[CCSD(T)//ωB97X-D3(BJ)] gaseous Sn(OH)(Me-amd), name: (N,N'-dimethylacetamidinato)(hydroxo)tin (remark: not checked against measurements): vertical ionization potential = 8.00 eV, ionization energy (adiabatic) = 7.50 eV, adiabatic electron affinity (AEA) for forming the rearranged anion = 0.22 eV, vertical photodetachment energy of the anion in its rearranged form = 1.29 eV
[r2SCAN-D4//ωB97X-D3(BJ)] gaseous CoCp(vtms), name: (cyclopentadienyl)(vinyltrimethylsilane)cobalt (remark: not checked against measurements): vertical ionization potential = 7.09 eV, VEA = 0.55 eV, adiabatic electron affinity E_ea = 1.07 eV, VDE (anion) = 1.11 eV